Computed values

## In4AlBP4As2 [P1]
r²SCAN-L results
remark: doubtful: it includes the strain energy of another functional's geometry
mixing energy relative to In2BP2As and In2AlP2As in the Cm structure: 2.187 meV/atom